Calculated properties

cubic Fe3Pb (Fm-3m, No. 225) / RPBE / DOS near EF (about ±0.2 eV) 0.878 states/eV per atom / Fermi-surface average of vF 3.230 10⁵ m/s / DOS spin polarization near EF -50.37 % / maximum site-projected spin moment 2.689 μ_B
WMoP2Br2 (P-6m2), at 1.5 GPa / r2SCAN+rVV10 / DOS near EF (about ±0.2 eV) 0.964 states/eV per atom
monoclinic FeCo5 (Cm, No. 8) / DFT (PBEsol) / DOS near EF (about ±0.2 eV) 0.927 states/eV per atom / DOS spin polarization near EF -51.97 % / maximum site-projected spin moment 2.394 μ_B
CrB-type NiB, uniaxially strained by +1.5% along [001] / WC / DOS near EF (about ±0.2 eV) 0.283 states/eV per atom / Fermi-surface average of vF 4.868 10⁵ m/s
orthorhombic WVSi2 (Pmm2, No. 25), +3.6% isotropic strain within the (010) plane / r2SCAN+rVV10 / DOS near EF (about ±0.2 eV) 0.513 states/eV per atom / Fermi-surface average of vF 3.990 10⁵ m/s / strain energy 15.63 meV/atom / mean in-plane stress (negative in compression) 5.851 GPa
orthorhombic ordered Sn0.5Si1.5GeC (Pmm2, No. 25) / DFT-LDA / DOS near EF (about ±0.2 eV) 0.233 states/eV per atom
monoclinic Pt3CoGeSi3 (Pm, No. 6), -1.5% isotropic strain within the (001) plane / DFT (r2SCAN) / DOS near EF (about ±0.2 eV) 0.273 states/eV per atom / strain energy 6.803 meV/atom / mean in-plane stress (negative in compression) -5.006 GPa
rhombohedral ordered In0.8Al0.2P0.4Sb0.6 (R3m, No. 160), at the lattice parameters of In4AlAs2Sb3 / DFT (PBE) (remark: doubtful) / DOS near EF (about ±0.2 eV) 0.053 states/eV per atom
Cu2MnSn (Cmcm), -0.75% biaxial strain in the (100) plane / DFT (PBEsol) / DOS near EF (about ±0.2 eV) 0.502 states/eV per atom / DOS spin polarization near EF -19.84 % / maximum site-projected spin moment 3.118 μ_B / strain energy 1.196 meV/atom / mean in-plane stress (negative in compression) -1.571 GPa [measured: unstrained Cu2MnSn (Heusler, Fm-3m): ordered moment = 4.1 μB (for Mn)]
rhombohedral SnTiO2 (R-3m, No. 166) / DFT (PBEsol) (remark: doubtful) / DOS near EF (about ±0.2 eV) 0.514 states/eV per atom
tetragonal Co2ZrSi2 (I4/mmm, No. 139), -1% isotropic strain within the (110) plane / DFT (r2SCAN) / DOS near EF (about ±0.2 eV) 0.439 states/eV per atom / strain energy 3.740 meV/atom / mean in-plane stress (negative in compression) -4.551 GPa
rhombohedral B5N3P2 (R3m, No. 160), at the lattice parameters of B5N3As2 / DFT-LDA / DOS near EF (about ±0.2 eV) 0.036 states/eV per atom
rhombohedral ordered Hf0.6Zr0.4N (R-3m, No. 166), uniaxially strained by +1.5% along [010] / DFT (PBE) / DOS near EF (about ±0.2 eV) 0.319 states/eV per atom / strain energy 2.874 meV/atom / longitudinal stress in uniaxial tension (+) or compression (−) 5.389 GPa
orthorhombic LaZn2 (Imma, No. 74), external pressure of 4 GPa / DFT (r2SCAN) / DOS near EF (about ±0.2 eV) 0.643 states/eV per atom
rhombohedral Cd2Sn2C3 (R3m, No. 160) / DFT (PBE) / DOS near EF (about ±0.2 eV) 0.205 states/eV per atom
tetragonal ScAlP2 (P4/mmm, No. 123) / DFT (PBEsol) / DOS near EF (about ±0.2 eV) 0.178 states/eV per atom / Fermi-surface average of vF 6.046 10⁵ m/s / arithmetic mean of the Voigt and Reuss shear moduli 56.94 GPa / isotropic Young's modulus in the Voigt–Reuss–Hill (VRH) scheme 143.8 GPa / stiffness matrix element C11 193.1 GPa / stiffness matrix element C12 73.44 GPa
cubic Pb3SnO (Pm-3m, No. 221), at the lattice parameters of Ca3SnO / DFT (PBE) (remark: doubtful) / DOS near EF (about ±0.2 eV) 0.299 states/eV per atom
cubic Ga4N (Pm-3m, No. 221) / DFT-LDA / DOS near EF (about ±0.2 eV) 0.474 states/eV per atom
orthorhombic WTiO4 (Cmmm, No. 65), uniaxially strained by +0.8% along [010] / DFT (PBEsol) / DOS near EF (about ±0.2 eV) 0.585 states/eV per atom / strain energy 0.839 meV/atom / longitudinal stress in uniaxial tension (+) or compression (−) 3.342 GPa
Co2RuSi6 (P-3m1) / DFT (PBEsol) / DOS near EF (about ±0.2 eV) 0.367 states/eV per atom
tetragonal ordered Ba0.5Ca0.5NbO3 (P4/mmm, No. 123), uniaxially strained by +2.25% along [100] / optB88-vdW / DOS near EF (about ±0.2 eV) 0.249 states/eV per atom
orthorhombic ordered Co2Hf0.5Zr0.5Ge2 (Cmmm, No. 65) / DFT (PBEsol) / DOS near EF (about ±0.2 eV) 0.641 states/eV per atom
tetragonal Nb3RuCN2 (I4mm, No. 107), external pressure of 2 GPa / PW91 / DOS near EF (about ±0.2 eV) 0.570 states/eV per atom
orthorhombic Fe3Cu (Cmmm, No. 65) / DFT-LDA / DOS near EF (about ±0.2 eV) 1.193 states/eV per atom / DOS spin polarization near EF 5.08 % / maximum site-projected spin moment 1.938 μ_B
Zr2CB (P4/mmm) / DFT (PBEsol) / DOS near EF (about ±0.2 eV) 0.352 states/eV per atom / Fermi-surface average of vF 6.844 10⁵ m/s / arithmetic mean of the Voigt and Reuss shear moduli 126.1 GPa / isotropic Young's modulus in the Voigt–Reuss–Hill (VRH) scheme 312.5 GPa / stiffness matrix element C11 356.0 GPa / stiffness matrix element C12 155.1 GPa
orthorhombic Ti3NbSi2C2 (Pmmm, No. 47), external pressure of 16 GPa / SCAN / DOS near EF (about ±0.2 eV) 0.360 states/eV per atom
trigonal IrRh2 (P-3m1, No. 164), -0.8% isotropic strain within the (0001) plane / PW91 / DOS near EF (about ±0.2 eV) 1.206 states/eV per atom
hexagonal VNbC2 (P-6m2, No. 187), at the lattice parameters of TaNbC2 / DFT (PBEsol) / DOS near EF (about ±0.2 eV) 0.311 states/eV per atom
B2 RuHf / DFT (r2SCAN) / DOS near EF (about ±0.2 eV) 0.182 states/eV per atom / Fermi-surface average of vF 7.856 10⁵ m/s / arithmetic mean of the Voigt and Reuss shear moduli 109.5 GPa / isotropic Young's modulus in the Voigt–Reuss–Hill (VRH) scheme 280.2 GPa / stiffness matrix element C12 110.6 GPa / stiffness matrix element C44 87.58 GPa
hexagonal TaSiC2 (P63mc, No. 186) / DFT-LDA / DOS near EF (about ±0.2 eV) 0.343 states/eV per atom
tetragonal ordered W0.5Mo0.5Si2 (P4/mmm, No. 123), uniaxially strained by -1% along [110] / DFT (PBEsol) / DOS near EF (about ±0.2 eV) 0.087 states/eV per atom / strain energy 2.029 meV/atom / longitudinal stress in uniaxial tension (+) or compression (−) -4.829 GPa
tetragonal AgCuMn2Sb2 (P-4m2, No. 115), +0.75% isotropic strain within the (001) plane / DFT (PBEsol) / DOS near EF (about ±0.2 eV) 0.543 states/eV per atom / maximum site-projected spin moment 3.565 μ_B / strain energy 0.431 meV/atom / mean in-plane stress (negative in compression) 0.622 GPa